Task: estimate the DD-RSH-CAM result for AlB5N6 [P3m1, trigonal].
Answer: computed E_gap 5.63 eV

Task: estimate the PET-OMAD-S (machine-learned potential) result for AuRhSe2 [R-3m, rhombohedral].
Answer: modulus of rigidity (Hill average) 23.56 GPa, modulus of elasticity (Hill average) 64.88 GPa, elastic stiffness c11 98.13 GPa, elastic stiffness c12 53.60 GPa, elastic stiffness c13 80.35 GPa and elastic stiffness c33 272.2 GPa

Q: What does LDA give for GaSb [Pa-3, cubic]?
A: The DOS within ~0.4 eV of EF is 0.185 states/eV per atom.

Task: estimate the PET-OMat-S+D3(BJ) (machine-learned potential) result for AlSiS3 [P-31m, trigonal] (using the InSiS3 cell parameters).
Answer: lowest zone-centre optic mode frequency (negative when imaginary) 126.9 cm^-1

Task: estimate the HSE06 result for ordered ZnSe0.8Te0.2 [I-4m2, tetragonal] (+1% isotropic strain within the (100) plane).
Answer: computed minimum direct band gap 1.863 eV, E(ε) − E(0) 1.699 meV atom⁻¹ and mean in-plane normal stress in the tension-positive convention 1.112 GPa

Task: estimate the HISS result for Cu3O [P-31m, trigonal] (at p = 6 GPa) (remark: without LO-TO splitting).
Answer: highest Γ-point phonon frequency 490 cm^-1

Q: What does r2SCAN give for La6Pb3O2 [I4/mmm, tetragonal]?
A: The V/N is 29.7 Å^3/atom.

Task: estimate the MACE-MPA-0 (machine-learned potential) result for Ba2AgCuBi2 [P-6m2, hexagonal].
Answer: lowest zone-centre optic mode frequency (negative when imaginary) 45.70 cm^-1